DFT results

an unsupported 6-cation-layer HfO2 (110) slab cleaved from the tetragonal P42/nmc phase (hkl for a 3.6 × 3.6 × 5.2 Å cell, ε_biax = -1.5%, bare) was studied in one-shot HSE06 on r2SCAN+rVV10 orbitals and geometries (remark: this method missed its lab check; it may have no barrier to the lower form; only metastable; the k-mesh can miss a band edge), where its IP (bulk VBM, average of both sides) equals 9.09 eV.
a freestanding (100)-oriented Hf0.5Zr0.5O2 thin film 6 cation layers thick, cut from the ferroelectric orthorhombic Pca2_1 phase (polar axis along c, alternating Hf and Zr planes, 2 HF adsorbed per 26 Å² surface cell on each side) was studied in HSE06 on r2SCAN+rVV10 geometries (remark: not checked against measurements; sensitive to the arrangement of H; the k-mesh can miss a band edge), where its ionisation potential at the positive polar surface equals 8.41 eV, its ionization energy of the negative polar surface equals 8.61 eV, its χ (P⁺ surface) equals 2.76 eV, its electron affinity (negative polarization face) equals 2.97 eV and its theoretical band gap (counting any surface states) equals 5.6 eV.
a freestanding (111)-oriented ZrO2 thin film 3 cation layers thick, cut from the ferroelectric orthorhombic Pca2_1 phase (bare slab, polar direction along c) was studied in one-shot HSE06 on r2SCAN+rVV10 orbitals and geometries (remark: not checked against measurements; the k-mesh can miss a band edge), where its ionisation potential at the positive polar surface equals 7.15 eV, its ionization energy of the negative polar surface equals 7.92 eV, its χ (P⁺ surface) equals 2.24 eV, its electron affinity (negative polarization face) equals 3.01 eV and its theoretical band gap (counting any surface states) equals 4.9 eV.